Computed values

Si-N bond-breaking reaction in wet etching of silicon nitride by aqueous F⁻ (cluster model SiF₃-NH₂), explicit solvation by 3 further H2O, 1 mol dm⁻³ etchant, by an associative mechanism by LC-ωPBE-D3(BJ)/SMD//B3LYP-D4 (remark: this method missed its lab check; the change with temperature is unreliable; ωB97M-V's Si-N barriers are far below those from measured etch rates) -> base-10 logarithm of the per-bond Eyring rate in s⁻¹ at 80 °C and an etchant concentration of 1 mol L⁻¹ 6.4
aqueous cleavage of the Si-Si bond of SiF3-SiH2CH3 (a cluster model of carbon-doped silicon) by HF, explicit solvation by 3 further H2O, 1 mol dm⁻³ etchant, by an associative mechanism by DLPNO-CCSD(T)/CBS//B3LYP-D4 plus ωB97M-V/SMD solvation (remark: this method missed its lab check; the change with temperature is unreliable) -> base-10 logarithm of the per-bond Eyring rate in s⁻¹ at 80 °C and an etchant concentration of 1 mol L⁻¹ -9.3
acid hydrolysis of the Si–Ge bond in the SiGe cluster model SiH(GeH₃)₂-GeH₃ by aqueous H₃O⁺, 3 extra explicit H2O, [etchant] = 1 M, direct route, no adduct by PBE0-D3(BJ)/SMD//B3LYP-D4 (remark: this method missed its lab check; the change with temperature is unreliable; probably too high, as the hydronium must stay beside the bond; ωB97M-V's barriers for Ge and SiGe are far above those from measured etch rates) -> base-10 logarithm of the per-bond Eyring rate in s⁻¹ at 80 °C and an etchant concentration of 1 mol L⁻¹ -14.0, base-10 logarithm of the per-bond Eyring rate in s⁻¹ at 160 °C and an etchant concentration of 1 mol L⁻¹ -10.9
oxidation of the Ge–Ge bond in the germanium cluster model GeH₂(GeH₃)–GeH₃ by HO₂⁻ in aqueous solution, 1 extra explicit H2O, 1 M etchant, one-step oxidation by r2SCAN-D4/SMD//B3LYP-D4 (remark: this method missed its lab check; the change with temperature is unreliable; with so few waters the barrier may be far off; ωB97M-V's barriers for Ge and SiGe are far above those from measured etch rates) -> base-10 logarithm of the per-bond Eyring rate in s⁻¹ at 80 °C and an etchant concentration of 1 mol L⁻¹ 1.1
aqueous cleavage of the Si-Si bond of Si(NH2)3-SiH3 (a cluster model of silicon-rich nitride) by water, associative mechanism, in pure water, 3 extra water molecules treated explicitly by DLPNO-CCSD(T)/CBS//B3LYP-D4 plus ωB97M-V/SMD solvation (remark: this method missed its lab check; the change with temperature is unreliable) -> decadic logarithm of the Eyring–Polanyi rate per bond in s⁻¹ at 80 °C in neat water -0.6, decadic logarithm of the Eyring–Polanyi rate per bond in s⁻¹ at 160 °C in neat water 0.3
the aqueous cleavage of the Si-N bond of Si(CH3)3-NHSiH3 (a cluster model of SiCN) by H2PO4⁻, 3 further explicit waters, etchant at 1 mol/L, direct path with no adduct by PBE0-D3(BJ)/SMD//B3LYP-D4 (remark: this method missed its lab check; the change with temperature is unreliable; ωB97M-V's Si-N barriers are far below those from measured etch rates) -> base-10 logarithm of the per-bond Eyring rate in s⁻¹ at 80 °C and an etchant concentration of 1 mol L⁻¹ -1.7, base-10 logarithm of the per-bond Eyring rate in s⁻¹ at 160 °C and an etchant concentration of 1 mol L⁻¹ -0.8
the aqueous cleavage of the Si-N bond of Si(NH2)F2-NHSiH3 (a cluster model of silicon nitride) by two HF, 3 further explicit waters, etchant at 1 mol/L, its parts already together, associative path by r2SCAN-D4/SMD//B3LYP-D4 (remark: this method missed its lab check; the change with temperature is unreliable; probably overstates the barrier, as another protonated group would leave first; rough, as its top isn't a saddle; ωB97M-V's Si-N barriers are far below those from measured etch rates) -> log10 of the pseudo-first-order Eyring rate constant per bond in s⁻¹ at 80 °C and 1 mol/L preassociated etchant 5.5
reaction in which HF₂⁻ cleaves the Hf–N bond of Hf(OH)₃-NHHf(OH)₃, a model fragment of an oxidised hafnium nitride surface, in an aqueous medium, 1 M etchant, 3 more waters treated explicitly, bond from the metal to the incoming group forms first by r2SCAN-D4/SMD//B3LYP-D4 (remark: this method missed its lab check; the change with temperature is unreliable; rough, as its top isn't a saddle; the metal has fewer neighbors than in many solids, so may react far more easily than its film; the metal may hold too few waters; ωB97M-V's barriers on metals are below measured ones; forms with a further bridge, which can be much lower, were left out) -> base-10 logarithm of the per-bond Eyring rate in s⁻¹ at 80 °C and an etchant concentration of 1 mol L⁻¹ 4.1
solution-phase oxidation of the Si-Si linkage of SiH₃-SiH₃ (a molecular cluster representing silicon) by HO₂⁻ in water, microsolvated by 6 additional H2O, c(etchant) = 1 mol/L, oxidation in multiple steps by r2SCAN-D4/SMD//B3LYP-D4 (remark: this method missed its lab check; the change with temperature is unreliable) -> base-10 logarithm of the per-bond Eyring rate in s⁻¹ at 80 °C and an etchant concentration of 1 mol L⁻¹ 6.3
aqueous cleavage of the Si-N bond of SiCl(OH)2-NHSiH3 (a cluster model of nitride with leftover Cl) by water (helped by NH3), explicit solvation by 3 further H2O, 1 mol dm⁻³ etchant, by an associative mechanism by r2SCAN-D4/SMD//B3LYP-D4 (remark: this method missed its lab check; the change with temperature is unreliable; ωB97M-V's Si-N barriers are far below those from measured etch rates) -> base-10 logarithm of the per-bond Eyring rate in s⁻¹ at 80 °C and an etchant concentration of 1 mol L⁻¹ 4.2
OH⁻ attack on Si(SiH₃)₃–Cl (molecular model of silicon after a halogen etch) in water with rupture of the Si–Cl bond, 2 extra explicit H2O, [etchant] = 1 M, direct route, no adduct by ωB97M-V/C-PCM//B3LYP-D4 (remark: this method missed its lab check; the change with temperature is unreliable; rough, as its top isn't a saddle) -> base-10 logarithm of the per-bond Eyring rate in s⁻¹ at 80 °C and an etchant concentration of 1 mol L⁻¹ 6.6
hydrolysis of the Si–N bond in the silicon nitride cluster model Si(OH)₃-NHSiH₃ by water in aqueous solution, associative mechanism, in pure water, 4 extra water molecules treated explicitly by PBE0-D3(BJ)/SMD//B3LYP-D4 (remark: this method missed its lab check; the change with temperature is unreliable; ωB97M-V's Si-N barriers are far below those from measured etch rates) -> decadic logarithm of the Eyring–Polanyi rate per bond in s⁻¹ at 80 °C in neat water -0.7, decadic logarithm of the Eyring–Polanyi rate per bond in s⁻¹ at 160 °C in neat water -0.2
cleavage of the Si–O bond by aqueous OH⁻ in the Si(OSiH₃)(OH)₂-OSiH₃ cluster model of SiO₂, etchant 1 mol dm⁻³, 1 additional explicit solvent water, associative mechanism by LC-ωPBE-D3(BJ)/SMD//B3LYP-D4 (remark: this method missed its lab check; the change with temperature is unreliable; with so few waters the barrier may be far off) -> base-10 logarithm of the per-bond Eyring rate in s⁻¹ at 80 °C and an etchant concentration of 1 mol L⁻¹ 4.7
aqueous Si-Ge scission with F⁻ as the etching species (Si(SiH₃)₂(OH)-GeH₃ cluster for SiGe), explicit solvation by 3 further H2O, 1 mol dm⁻³ etchant, by an associative mechanism by r2SCAN-D4/SMD//B3LYP-D4 (remark: this method missed its lab check; the change with temperature is unreliable; a lower path may exist; ωB97M-V's barriers for Ge and SiGe are far above those from measured etch rates) -> base-10 logarithm of the per-bond Eyring rate in s⁻¹ at 80 °C and an etchant concentration of 1 mol L⁻¹ 4.3
Si–O bond cleavage in Si(OH)₃-OH by H2O in the aqueous phase, associative mechanism, in pure water, 2 extra water molecules treated explicitly by ωB97M-V/C-PCM//B3LYP-D4 (remark: this method missed its lab check; the change with temperature is unreliable) -> decadic logarithm of the Eyring–Polanyi rate per bond in s⁻¹ at 80 °C in neat water -4.3, decadic logarithm of the Eyring–Polanyi rate per bond in s⁻¹ at 160 °C in neat water -2.9